| Crystal | Space group | Case | Method | Remark | Result | lab value |
|---|---|---|---|---|---|---|
| Na₂H₄InO₄Cl | P4/nmm, no. 129 | - | GW (G₀W₀@r²SCAN) | - | computed band-gap energy 6.34 eV | - |
| W₂CoNi₂Si₄ | P3m1, no. 156 | - | SevenNet-l3i5 (machine-learned potential) | doubtful: it relaxed to a cell whose proportions differ from the given one's by over 8% | formation enthalpy -0.15 eV/atom | - |
| L12-ordered CoPt₃ | - | - | PBEsol+SOC | - | DOS near E_F (about ±0.2 eV) 1.383 states/eV per atom; largest atomic spin magnetic moment 1.845 Bohr magnetons; maximum on-site orbital magnetic moment (absolute value) 0.057 Bohr magnetons | ordered moment 1.64 μB (L1_2 ordered, for Co, bulk, chemically ordered, polarized neutron scattering) |
| scandium dioxide (ScO₂) | C2/m, no. 12 | +2.4% equibiaxial strain in (001), other strain components zero | HSE12 | - | computed band-gap energy 5.70 eV | - |